DFT results

compound  symmetry  method  hyperbolic window width [eV]  mean imaginary part of the interband dielectric function from 800 to 2500 nm
hexagonal Ni₇Ga₂Ge₂  #187  DFT (r2SCAN)  0.00  37
monoclinic Ca₂Cu₃Ge₂  #12  DFT (r2SCAN)  0.00  26